| Compound | Space group | Case | Theory | Upper cut-off frequency enclosing 50% of the integrated spectral thermal conductivity κ(ω) for 100 nm grains [cm-1] | Upper cut-off frequency enclosing 90% of the integrated spectral thermal conductivity κ(ω) for 100 nm grains [cm-1] |
|---|---|---|---|---|---|
| ordered Mg₀.₅Cd₀.₅Te₀.₇₅Se₀.₂₅ | No. 5 | at T = 300 K | r2SCAN+rVV10 | 33 | 85 |
| InVO(PO₄) | No. 2 | at T = 600 K | r2SCAN+U | 69 | 348 |
| InSbS4 | P2/m | at 600 K | r2SCAN+rVV10 | 62 | 142 |
| ordered CaHf₀.₅Zr₀.₅O₃ | No. 14 | at T = 600 K | r2SCAN | 78 | 338 |
| ordered SrSe₀.₇₅S₀.₂₅ | No. 166 | at T = 600 K | r2SCAN+rVV10 | 74 | 120 |
| MnPtPaO6 | C2/c | at 600 K | r2SCAN | 68 | 303 |
| Nb₂₁S₈ | No. 87 | at T = 600 K | r2SCAN | 90 | 150 |
| SrAg₆O₄ | No. 52 | at T = 300 K | r2SCAN | 29 | 135 |
| aluminum monotelluride (AlTe) | No. 194 | at T = 300 K | r2SCAN+rVV10 | 66 | 93 |
| Mg2Te2O7 | Cm | at 300 K | r2SCAN | 70 | 308 |
| ZnCr₅Se₈ | No. 216 | at T = 600 K | r2SCAN | 50 | 119 |
| AlSiP3 | Pnma | at 300 K | r2SCAN | 125 | 244 |
| Ca₂Hf₃S₈ | No. 12 | at T = 300 K | r2SCAN | 46 | 124 |
| GaGeO₃ | No. 162 | at T = 300 K | r2SCAN | 97 | 218 |
| Ba₆CeO₈ | No. 225 | at T = 300 K | r2SCAN | 59 | 328 |
| Ag2FeSiS4 | Pc | at 300 K | r2SCAN | 27 | 125 |